According to GGA-PBEsol, monoclinic GaIn₂P₃ [#12] has a mean bond length between the P site and its 8 nearest neighbours of 2.929 Å.